First-principles data

- eta-Mn3N2 (I4/mmm), (101) surface, 10.9 Å film: PBEsol+DMFT (remark: not the ground state) largest lasting moment of a d shell in the paramagnet 4.589 μB, largest instantaneous moment of a d shell 4.637 μB
- alpha-Nb₃Br₈, sheet, 2L: PBEsol+DMFT largest lasting moment of a d shell in the paramagnet 0.286 μB, largest instantaneous moment of a d shell 1.637 μB, mass enhancement of the quasiparticles 1.292
- RuCo2Ni (P4/mmm), Au substituting for Ru, 25% Au: PBEsol+DMFT largest lasting moment of a d shell in the paramagnet 0.900 μB, largest instantaneous moment of a d shell 1.673 μB
- Nb₂Zr₂B₃ (C2/m): PBEsol+DMFT largest lasting moment of a d shell in the paramagnet 0.045 μB, largest instantaneous moment of a d shell 1.662 μB, mass enhancement of the quasiparticles 1.034